Calculated properties

Compound	Case	Method	Remark	Result
the reaction RuO(chd)* → Ru(chd)* + O* on Ru(0001)	chd: 1,3-cyclohexadiene	optB88-vdW//rev-vdW-DF2	the same calculation in rev-vdW-DF2 missed its lab check; the barrier may be far too high, as the path may not begin at the reactant's lowest pose	activation barrier from the adsorbed reactant 0.39 eV
SiF(CH3)2* → Si(CH3)2* + F* on Mo(110)	-	RPBE//rev-vdW-DF2	-	activation barrier from the adsorbed reactant 0.59 eV
BHCl2* → BHCl* + Cl* on Rh(111)	-	rev-vdW-DF2	this method missed its lab check; further bonds break past the saddle	activation barrier from the adsorbed reactant 0.11 eV; energy of the transition state relative to the gas-phase reactant -1.66 eV
the reaction CH3CH* → CH2CH* + H* on Ir(211)	-	optB88-vdW//rev-vdW-DF2	the same calculation in rev-vdW-DF2 missed its lab check	activation barrier from the adsorbed reactant 0.34 eV
CCCCC* → CCCC* + C* on Si-terminated TiSi2(111) in the C54 structure	-	optB88-vdW//rev-vdW-DF2	the same calculation in rev-vdW-DF2 missed its lab check; the surface itself rearranges; the barrier may be too low, as DFT didn't follow the whole path	activation barrier from the adsorbed reactant 1.35 eV